formula  space group  case  method  calculated Eg [eV]
rhombohedral In5N4As  R3m, no. 160  -  LDA  0.00
YMn2GeC  Cmcm  spins alternating (100) planes  r2SCAN  0.00
trigonal B2AsSb  P3m1, no. 156  -1.6% biaxial strain in the (0001) plane  HSE06@PBE  1.14
trigonal GaB3N2As2  P3m1, no. 156  on the lattice of GaB3N2P2  r²SCAN+rVV10  0.21